Calculated properties

HISS + one-dimensional multiphonon theory with HSE06 coupling run on cubic Sc2O3, vacant scandium site, Sc site with O coordination number 6 and average bond distance 2.12 Å, supercell moment 1 μB for charge 0, 0 μB for charge -1 (remark: one charge is never the lowest (negative U); from an extrapolated curve; near or past the s-wave limit, so it only shows fast capture; such values missed their lab check badly, and real capture can be far faster) finished: σp(T = 300 K) for direct multiphonon capture of a hole at a defect of charge -1 = 5.1e-15 cm²
r2SCAN on HSE06 geometries run on alpha-Al2O3 (R-3c), yttrium–gallium complex (Y_Al–Ga_Al), q = +1, S = 1/2, approximately C1 symmetry finished: spin population summed over all Al atoms = -0.02 electrons, spin population summed over all Ga atoms = 0.00 electrons, spin population summed over all O atoms = 1.02 electrons, spin population summed over all Y atoms = 0.01 electrons
ωB97M-V//ωB97X-D3(BJ) run on the gas-phase protolysis Al(CH3CH(CH3)O)(CH3)2 + CH3SH → Al(CH3S)(CH3)2 + CH3CH(CH3)OH finished: κ_Eckart (highest TS, 100 °C) = 1, κ_Eckart (highest TS, 200 °C) = 1, κ_Eckart (highest TS, 300 °C) = 1, κ_Eckart (highest TS, 400 °C) = 1
hybrid DFT (HSE06) run on monoclinic HfO2 (P21/c), tungsten–silicon complex (W_Hf–Si_Hf), net spin moment: 1 μB for charge +3, 0 μB for charge +2 (remark: the same atoms are lower as another defect; the host also self-traps holes; such barriers missed their lab check, and real ones can be far lower) finished: ΔEb for hole capture, q = +2 (classical, from potential energy curves along the configuration coordinate) = 0.22 eV
DFT (r2SCAN) run on bcc Mo Σ13 (510)[001] symmetric tilt grain boundary containing Hf, Mo substitutional site, 1.6 Å off the boundary plane, 1 solute/0.76 nm² (remark: this method missed its lab check) finished: energy of the segregated solute minus that of the solute on a substitutional site in bulk Mo = -0.07 eV
rev-vdW-DF2 run on hydroxylated (101) face of α-cristobalite SiO2 with 4.9 OH nm⁻² present as single silanols, band of the symmetric C-H stretch of CH3 bonded to O (3 modes per cell) at the reacting site before the step O-Hf(OMe)3* + H2O → O-Hf(OH)(OMe)2* + MeOH (earlier: Hf(OMe)4 monomer binds at O-H and loses OMe as MeOH), computational cell 1.6 nm² in area finished: mean length of the bonds involved in the stretch = 1.104 angstrom
rev-vdW-DF2//r2SCAN+rVV10 run on TiO2 (anatase) (001) surface, clean before treatment, with O loss of 5.5 atoms/nm² compensated by 2 Cl per lost O, reaction O(surface) + 2 HCl(g) → 2 Cl(surface) + H2O(g), periodic surface cell, 1.28 nm² in area (remark: not checked against measurements; a rebuilt layer, which a real surface needn't reach; the starting surface has a lower form) finished: avg. reaction energy, zero to current coverage = -1.05 eV, average reaction energy from 3.1 per nm² to this coverage = -0.38 eV
r2SCAN+rVV10 run on ZnSnO3 in the amorphous state, reaction Sn-O + NH3 → Sn-NH2 + H-O of one molecule with one Sn-O bond, attack at Sn with 6 O nearest neighbors, breaking a typical 2.04 Å bond to O, which has 2 Sn and 1 Zn neighbors and bond angles of 127° and 128° with that bond (remark: barely checked against measurements; a learned potential made the glass; other bonds change too; probably about 0.2 eV too low, to judge by coupled cluster on molecules; the search is unsure in glasses with a metal; includes the molecule's move from another atom, where it may react more easily; a higher saddle may lie on the way) finished: energy barrier relative to the most stable pre-reaction complex at the bond = 1.19 eV
RPBE ΔSCF on r2SCAN+rVV10 geometries run on pristine TiN(100), C atom (in C2H6N; bonded to 3 H and N; C-N 1.45 Å) of the adsorbed product of the step Hf(NMe2)3* → Hf(NMe2)2* + NMe2* (earlier: Hf(NMe2)4 dissociates at its bond to NMe2), adsorbed at an areal density of 0.86/nm² (remark: not checked against measurements; the program warned about the relaxation's electronic state; the product may have lower forms; the hole is probably overscreened in this small cell) finished: core-level C 1s binding-energy shift (relative to C bonded to 3 H and N in gaseous Hf(NMe2)4, a mean over 8 such atoms, after adding the adsorbate-free surface's work function) = -2.94 eV
DFT (r2SCAN) run on non-crystalline In–Ga–Zn oxide with [In]:[Ga]:[Zn] = 2:3:1, O atom (bonded to 2 In and 1 Ga; to 1 In and 2 Ga without the defect; 3.22 Å from the defect) at an O vacancy (charge 0; the missing O was bonded to 2 In and 1 Ga; nearest metals Ga at 1.5 Å, In at 2.4 Å, In at 2.5 Å, Zn at 2.9 Å and Ga at 2.9 Å) (remark: such values missed their lab check; a learned potential made the glass) finished: nuclear quadrupole coupling constant C_Q of ¹⁷O = 5.28 MHz, electric field gradient asymmetry parameter = 0.27
ωB97M-V/SMD//B3LYP-D4 run on aqueous YF2(H2O)-OY(OH)2(H2O), before any attack on the bond shown by the dash finished: Wiberg index of the scissile Y–O bond to the leaving group = 0.49, IAO charge on the central Y atom = 1.68 e, IAO partial charge of the leaving oxygen atom = -0.84 e, HOMO eigenvalue = -10.547 eV, E_LUMO (possibly a diffuse state) = 0.451 eV
optB88-vdW//rev-vdW-DF2 run on AlHCl(ads) → AlH(ads) + Cl(ads) on Al-terminated D023-ZrAl3(110) (remark: this method puts whole depositions too far uphill) finished: energy change of the surface reaction, each species adsorbed on its own = 0.01 eV
harmonic transition-state theory on optB88-vdW//rev-vdW-DF2 run on reaction Cu(Me-amd)* → Cu* + Me-amd* on Al-terminated θ-CuAl2(001) precovered with 16.4 H per nm², 1.46 nm² cell, Me-amd: N,N'-dimethylacetamidinate (remark: the same calculation in rev-vdW-DF2 missed its lab check on clean surfaces' barriers; the surface itself rearranges; the layer rearranges into a higher form than its reference, and a lower one may exist; an adsorbed state may be short-lived; it may split as it lands; the saddle has no imaginary mode on a rigid slab; the search may have missed a lower arrangement of the layer; may include a further rebuilding of the surface; may be too fast, as any rise to the separated fragments isn't counted) finished: log10 of the rate constant of the forward reaction in s⁻¹ at 200 °C = 9.4, log10 of the rate constant of the forward reaction in s⁻¹ at 300 °C = 10.1, log10 of the rate constant of the forward reaction in s⁻¹ at 400 °C = 10.5
HSE06 + one-dimensional multiphonon theory run on 2H-AlN, vacancy–boron complex (Va_N–B_Al), net spin moment: 1 μB for charge +2, 0 μB for charge +1 (remark: depends on where the coupling is taken; such values missed their lab check badly, and real capture can be far faster) finished: σp(T = 300 K) for direct multiphonon capture of a hole at a defect of charge +1 = 6.4e-19 cm², σp(T = 150 K) for direct multiphonon capture of a hole at a defect of charge +1 = 7.4e-20 cm², σp(T = 450 K) for direct multiphonon capture of a hole at a defect of charge +1 = 1.7e-18 cm², nonradiative hole capture coefficient at room temperature, direct multiphonon emission, for a centre initially in charge state +1 = 5.9e-12 cm³/s, activation energy of the hole capture cross section near 300 K for charge state +1 = 0.07 eV
LAK on r2SCAN geometries run on SiGe (F-43m) with 6.25% of the Si atoms replaced by O (1.5×10²¹ cm⁻³), ordered alloy, periodic array of neutral dopants, at the undoped r2SCAN lattice, site symmetry mm2, no spin-orbit coupling (remark: not checked against measurements) finished: computed undoped host band gap = 1.112 eV
RPBE//r2SCAN+rVV10 run on bare Ta(110) following oxygen adsorption, 13.0 × 10¹⁴ cm⁻² O added, reaction O(g) → O(surface), periodic surface cell, 0.92 nm² in area (remark: r2SCAN+rVV10 missed its lab check) finished: avg. reaction energy, zero to current coverage = -7.07 eV
DFT (r2SCAN) run on a Ga dangling bond (backed by three N) near the interface of SiO2 on the polar faces of Al0.25Ga0.75N, 0.6 Å into the Al0.25Ga0.75N from interface 1, the metal face, (0001), of Al0.25Ga0.75N against SiO2, total charge 0, reaction: among the atoms of Ga-H + HF, a step that breaks Ga-H and O-H and forms Al-F, Ga-O, Ga-O and H-H (remark: one path at one site in one model; a more direct path may be much lower; may include a change elsewhere in the stack; more than one step, with one saddle converged; only H's modes are counted, with one too many at the saddle; not checked against measurements) finished: ZPE correction to the forward barrier (H) = -0.114 eV, ZPE(TS) − ZPE(initial state), D isotope = -0.081 eV, change in reverse barrier height due to zero-point energy, H case = -0.032 eV, zero-point vibrational energy correction to the reverse activation barrier, deuterium isotope = -0.023 eV, reaction ZPE change, products minus reactants, with ¹H = -0.082 eV, ZPE(final state) − ZPE(initial state), D isotope = -0.058 eV
DFT (r2SCAN) run on Ca/Ta co-substituted Pca2₁ Hf0.5Zr0.5O2 (Ca on 6.25% of cation sites, Ta on 12.5% of cation sites), fully relaxed, one Hf13Zr13Ta4Ca2O64 special quasirandom structure (SQS), single-domain, x_1 along the long axis and x_3 along P, with P referenced to fluorite (remark: not checked against measurements) finished: elastic constant C44 = 85 GPa, elastic constant C55 = 79 GPa, elastic constant C66 = 120 GPa
r2SCAN with HSE06 band edges + a polaron self-interaction correction run on HfZrO4 (P21), barium-on-hafnium substitution, alloy with an ordered atomic arrangement (remark: a charge may not be stable; the host's gap may be too narrow; the carriers probably lie mostly on the host's atoms) finished: trap level Et − Ev (0/−) = 1.48 eV, trap depth Ec − Et (0/−) = 4.23 eV, trap level Et − Ev (−/2−) = 1.56 eV, trap depth Ec − Et (−/2−) = 4.14 eV
DFT (r2SCAN) run on substitutional Cl on an Si site at the coincidence interface between tetragonal MoSi2(110) and TiN(001), most compressed Si site, solute density 1/1.06 nm⁻², coincidence cell 6:12, twist 1.7°, ε(TiN) = 2.7%, -3.8% (remark: not checked against measurements; an idealized interface, with no sites tried inside the TiN) finished: segregation energy relative to a substitutional site in bulk MoSi2 (negative = favorable segregation) = -0.47 eV
HSE06 (partly with r2SCAN force constants) + T-matrix and Boltzmann transport run on cubic ZnSe, aluminum-on-zinc substitution, BTE-RTA, T = 300 K, q = +1, n_def = 1e20 cm⁻³, carrier-phonon scattering not included (remark: the same calculation in r2SCAN missed its lab check on dopants that give free carriers; the defect's scattering is probably a little low) finished: phonon frequency at 50% thermal conductivity accumulation = 1.3 THz, phonon mean free path at 50% cumulative thermal conductivity = 110 nm
PBE0-D3(BJ)/SMD//B3LYP-D4 run on acid attack by aqueous H3O⁺ on Ge(OH)3-OH that hydrolyzes its Ge-O bond, 1 M etchant, 3 more waters treated explicitly, associative channel, distinct from the lowest-lying path found (remark: this method missed its lab check; probably too high, as the hydronium must stay beside the bond) finished: Gibbs free energy barrier at 25 °C (largest rise from the reactants or any preceding minimum) = 48.5 kJ/mol
rev-vdW-DF2 run on C-covered Rh(100) surface (atomic C adlayer), slab area 1.16 × 10⁻¹⁴ cm² per cell (remark: the surface itself rearranges; the thin slab's top layer has slid) finished: Φ(θ = 13.8 nm⁻²) = 5.60 eV, adsorbate Bader charge, averaged over the adlayer, at 13.8 adsorbates/nm² = -0.53 e, Φ(θ = 17.2 nm⁻²) = 5.61 eV, adsorbate Bader charge, averaged over the adlayer, at 17.2 adsorbates/nm² = -0.51 e
B3LYP-D4/C-PCM with 12 explicit outer waters run on aqueous [NiF4(H2O)2]⁻, octahedral, doublet finished: mean Ni–F bond distance = 1.841 angstrom, d_avg(Ni–OH₂) = 2.103 angstrom, number of H-bonds donated to outer-shell waters = 4, number of solute–outer water hydrogen bonds with the solute as acceptor = 8